DFT results

monoclinic Ga$_{3}$LuO$_{6}$ (space group Cm) | PBE (remark: doubtful) | hole mass (harmonic mean over directions) 0.930 m_e
triclinic CaGe$_{2}$O$_{5}$, +1.5% uniaxial deformation along [010] | PBE | hole mass (harmonic mean over directions) 2.991 m_e | energy relative to the unstrained cell 1.054 meV/atom | uniaxial stress, positive in tension 2.082 GPa